Calculated properties

Crystal	Symmetry	System	Functional	Remark	Result
(11-1) Sr₄MoO₆ surface	#15	terminated by Sr₂O₂ over Sr, from the bulk band edges	r2SCAN+U	-	E_vac − E_VBM 2.44 eV
CaZrSi2O7	C2	Si vacancy, in the growth that favours it most	r2SCAN with HSE06 band edges	-	formation energy E_f of the defect with charge -2 for a Fermi level at the top of the valence band 11.81 eV; formation energy E_f of the defect with charge -3 for a Fermi level at the top of the valence band 15.40 eV; formation energy E_f of the defect with charge -4 for a Fermi level at the top of the valence band 18.50 eV
Ag₂GaAlO₄	#164	point defect V_Al, at the chemical potentials of the host's decomposition phases	r2SCAN with HSE06 band edges	-	formation energy E_f of the defect with charge +1 for a Fermi level at the top of the valence band 6.27 eV; formation energy E_f of the defect with charge -2 for a Fermi level at the top of the valence band 7.07 eV; formation energy E_f of the defect with charge -3 for a Fermi level at the top of the valence band 8.51 eV
TlCd(NO₂)₃	#146	point defect Tb_Cd	r2SCAN with HSE06 band edges	further charges may be stable; 4f levels left out	transition level ε(+1/0) measured from the VBM 2.46 eV; transition level ε(+1/0) measured down from the CBM 1.40 eV
Cu₂BeSiTe₄	#121	point defect Si_Be	r2SCAN+rVV10 with HSE06 band edges	-	transition level ε(+2/+1) measured from the VBM 0.17 eV; transition level ε(+2/+1) measured down from the CBM 0.65 eV; transition level ε(+1/0) measured from the VBM 0.30 eV; transition level ε(+1/0) measured down from the CBM 0.52 eV
K₄Nb₈SiO₁₈(PO₄)₄	#115	point defect Ba_K, lattice site 1a (0 0 0), growth environment most favourable for its incorporation	r2SCAN with HSE06 band edges	By its imaginary polar vibration the perfect crystal would distort at 0 K, and these numbers are for the undistorted form	formation energy (E_F = E_g/2) -1.07 eV
cubic cesium potassium antimonide	-	point defect V_Sb	r2SCAN+rVV10 with HSE06 band edges	-	transition level ε(+2/+1) measured from the VBM 0.55 eV; transition level ε(+2/+1) measured down from the CBM 1.22 eV; transition level ε(+1/0) measured from the VBM 1.76 eV; transition level ε(+1/0) measured down from the CBM 0.01 eV
Nb₂P₄O₁₅	#4	point defect F_O, crystallographic site 2a located at 0.16, 0.21, 0.32	hybrid DFT (HSE06)	further charges may be stable	transition level ε(+1/0) measured from the VBM 3.65 eV; transition level ε(+1/0) measured down from the CBM 1.69 eV